| compound | space group | theory | density of states within about 0.4 eV of the Fermi level [states/eV per atom] | shear modulus (Hill average) [GPa] | Young's modulus (Hill average) [GPa] | elastic constant C11 [GPa] | elastic constant C12 [GPa] | elastic constant C44 [GPa] |
|---|---|---|---|---|---|---|---|---|
| Hf3Pb | Pm-3m | optB88-vdW | 1.020 | 41.76 | 110.3 | 130.4 | 88.63 | 66.19 |